Task: estimate the r²SCAN result for RbAsO2 (Pbcm).
Answer: elastic constant (C11) 27.2 GPa, elastic constant (C12) 6.9 GPa, elastic constant (C13) 1.4 GPa, elastic constant (C22) 43.5 GPa, elastic constant (C23) 16.7 GPa and elastic constant (C33) 100 GPa

Q: What does r²SCAN+U give for monoclinic Co3C2O10Se2 (C2/m)?
A: The elastic constant (C44) is 10.2 GPa, the elastic constant (C55) is 47.4 GPa, the elastic constant (C66) is 20.9 GPa, the elastic constant (C15) is 6.6 GPa, the elastic constant (C25) is 21.6 GPa and the elastic constant (C35) is 31.3 GPa.